{"compound": "Mn3ZnS2Te2", "space_group": "Pm, no. 6", "system": "+1.2% shear strain between [001] and [010]", "method": "PBEsol+DMFT", "largest lasting moment of a d shell in the paramagnet [μB]": 4.825, "largest instantaneous moment of a d shell [μB]": 4.843}
{"compound": "intermetallic PtPd3", "space_group": "R-3m, no. 166", "method": "PBEsol+DMFT", "largest lasting moment of a d shell in the paramagnet [μB]": 0.106, "largest instantaneous moment of a d shell [μB]": 0.735, "mass enhancement of the quasiparticles": 1.145}
{"compound": "MoC", "space_group": "Cmcm", "system": "at 4 GPa", "method": "PBEsol+DMFT", "largest lasting moment of a d shell in the paramagnet [μB]": 0.051, "largest instantaneous moment of a d shell [μB]": 1.720, "mass enhancement of the quasiparticles": 1.076}
{"compound": "LiRhF4", "space_group": "Cmmm", "method": "PBEsol+DMFT", "largest lasting moment of a d shell in the paramagnet [μB]": 0.000, "largest instantaneous moment of a d shell [μB]": 0.786}
{"compound": "Ca2IrRhN2 (calcium iridium rhodium nitride)", "space_group": "Pmmm, no. 47", "method": "PBEsol+DMFT", "largest lasting moment of a d shell in the paramagnet [μB]": 0.090, "largest instantaneous moment of a d shell [μB]": 1.204, "mass enhancement of the quasiparticles": 1.060}
{"compound": "SrMn2Sb2 (strontium manganese antimonide)", "space_group": "P-3m1, no. 164", "system": "-1% biaxial strain in the (0001) plane", "method": "PBEsol+DMFT", "remark": "not the ground state", "largest lasting moment of a d shell in the paramagnet [μB]": 3.629, "largest instantaneous moment of a d shell [μB]": 3.758}
{"compound": "PdNiO2 (palladium nickel oxide)", "space_group": "R-3m, no. 166", "method": "PBEsol+DMFT", "largest lasting moment of a d shell in the paramagnet [μB]": 1.068, "largest instantaneous moment of a d shell [μB]": 1.532, "mass enhancement of the quasiparticles": 3.082}
{"compound": "TaIrCoAl", "space_group": "R3m", "system": "-3% biaxial strain in the (110) plane, other dimensions held", "method": "PBEsol+DMFT", "largest lasting moment of a d shell in the paramagnet [μB]": 1.516, "largest instantaneous moment of a d shell [μB]": 1.838}
{"compound": "SrRu2Si2 (strontium ruthenium silicide)", "space_group": "I4/mmm, no. 139", "method": "PBEsol+DMFT", "largest lasting moment of a d shell in the paramagnet [μB]": 0.000, "largest instantaneous moment of a d shell [μB]": 1.394, "mass enhancement of the quasiparticles": 1.081}
{"compound": "V3RuN (vanadium ruthenium nitride)", "space_group": "Pm-3m, no. 221", "method": "PBEsol+DMFT", "largest lasting moment of a d shell in the paramagnet [μB]": 0.238, "largest instantaneous moment of a d shell [μB]": 1.846, "mass enhancement of the quasiparticles": 1.341}
{"compound": "Ba3Fe2S6", "space_group": "I4/mmm", "method": "PBEsol+DMFT", "remark": "not the ground state", "largest lasting moment of a d shell in the paramagnet [μB]": 3.069, "largest instantaneous moment of a d shell [μB]": 3.211}
{"compound": "SrRuFeGe2 (strontium ruthenium iron germanide)", "space_group": "F222, no. 22", "method": "PBEsol+DMFT", "largest lasting moment of a d shell in the paramagnet [μB]": 1.758, "largest instantaneous moment of a d shell [μB]": 2.293, "mass enhancement of the quasiparticles": 3.411}